Simulation summary

When La on Al's site next to Y on Al's site in alpha-Al2O3 in R-3c (charge +1, spin 1/2, about C1 symmetry, nucleus: O with 3 Al at 1.87 to 1.97 Å, 1 O at 2.12 Å and 1 Y at 2.51 Å, with the most spin) is calculated with HSE06, the principal ¹⁷O hyperfine value (smallest in size) is 16.1 MHz, the principal ¹⁷O hyperfine value (middle in size) is 16.2 MHz, the principal ¹⁷O hyperfine value (largest in size) is -218 MHz and the core-polarization part of the isotropic ¹⁷O hyperfine coupling is 65.8 MHz.